Q: What does r2SCAN with HSE06 band edges give for a NbRh/c-BN(110) stack (remark: this method failed its lab check)?
A: The electron barrier is 3.02 eV and the hole barrier is 2.76 eV.

Task: estimate the r2SCAN+rVV10 with HSE06 band edges result for the TiH₂(112) (I4/mmm)/LiNbO₃(11-20) (R3c) interface (remark: this method failed a lab check: a barrier's change between two metals on one substrate).
Answer: electron barrier 0.52 eV and hole barrier 4.52 eV

Q: What does r2SCAN+rVV10 with HSE06 band edges give for the Zn(0001) (P6₃/mmc)/YCuS₂(001) (Pnma) interface (remark: this method failed a lab check: a barrier's change between two metals on one substrate)?
A: The electron barrier is 0.71 eV and the hole barrier is 1.94 eV.

Task: estimate the r2SCAN+rVV10 with HSE06 band edges result for the Mo₅Si₃(100) (I4/mcm)/Sc₂O₃(100) (Ia-3) interface (remark: this method failed a lab check: a barrier's change between two metals on one substrate).
Answer: electron barrier 1.41 eV and hole barrier 4.27 eV

Q: What does r2SCAN+rVV10 with HSE06 band edges give for the HgIn(01-12) (R-3m)/Sr₂Sn(100) (Pnma) interface (remark: this method failed a lab check: a barrier's change between two metals on one substrate)?
A: The electron barrier is 0.22 eV and the hole barrier is 0.31 eV.

Task: estimate the r2SCAN with HSE06 band edges result for a VNi₃/diamond(110) stack (remark: this method failed its lab check).
Answer: electron barrier 4.20 eV and hole barrier 1.09 eV

Q: What does r2SCAN give for interstitial O at the NiSi₀.₅Ge₀.₅(010)/Si₀.₅Ge₀.₅(001) interface (1.62 x 10^14 cm^-2) (remark: another sort of site lies lower; the Fermi level reaches a band edge; an idealized interface; this method failed its lab check)?
A: The electron barrier is 0.57 eV and the hole barrier is 0.03 eV.

Q: What does r2SCAN+rVV10 with HSE06 band edges give for P63/mmc Mo2GaC(0001) on Imma Zn2SnO4(101) [spinel (111)] (remark: this method failed a lab check: a barrier's change between two metals on one substrate)?
A: The electron barrier is -0.42 eV and the hole barrier is 3.23 eV.

Q: What does r2SCAN with HSE06 band edges give for LaH2 on diamond(001) (remark: this method failed its lab check)?
A: The electron barrier is 4.16 eV and the hole barrier is 1.14 eV.

Task: estimate the r2SCAN with HSE06 band edges result for Cr3Si on Si(110), with segregated Zn (remark: this method failed its lab check).
Answer: electron barrier 0.45 eV and hole barrier 0.66 eV

Q: What does r2SCAN with HSE06 band edges give for a Cd/ZnO(10-10) stack (remark: this method failed its lab check)?
A: The electron barrier is 0.09 eV and the hole barrier is 2.41 eV.

Q: What does r2SCAN with HSE06 band edges give for a TiCr₂/InGaP₂(001) stack (remark: this method failed its lab check)?
A: The electron barrier is 0.80 eV and the hole barrier is 0.94 eV.

Q: What does r2SCAN+rVV10 with HSE06 band edges give for Fm-3m Ag(100) on Pm-3m SrTiO3(100) (remark: this method failed a lab check: a barrier's change between two metals on one substrate)?
A: The electron barrier is 0.20 eV and the hole barrier is 3.13 eV.

Task: estimate the r2SCAN with HSE06 band edges result for an IrO₂/Ge(001) stack (remark: this method failed its lab check).
Answer: electron barrier 0.76 eV and hole barrier -0.11 eV

Task: estimate the r2SCAN with HSE06 band edges result for a Gd/AlAs(110) stack (remark: this method failed a lab check: a barrier's change between two contacts on one III–V crystal; this method failed a lab check: a barrier's change between two nitrides or other such compounds on Si or Ge; 4f levels left out).
Answer: electron barrier 0.70 eV and hole barrier 1.30 eV

Task: estimate the r2SCAN+rVV10 with HSE06 band edges result for the HfTe₃(001) (P2₁/m)/NaErS₂(10-14) (R-3m) interface (remark: this method failed a lab check: a barrier's change between two metals on one substrate; 4f levels left out).
Answer: electron barrier 2.53 eV and hole barrier 0.61 eV